Calculated properties

Formula  Space group  System  Method  Remark  Harmonic frequency [cm^-1]
InGaZnO4  P2/m  Al dopant on a Ga site next to an O interstitial, Ga and Zn ordered in rows, charge +1, C1 but nearly Cs symmetry, local vibrational mode: the 2nd highest of 3  r²SCAN  its lab check passed, but had no case like this; a nearby empty level may soften the modes too much; may lie within the host's longitudinal optical band  719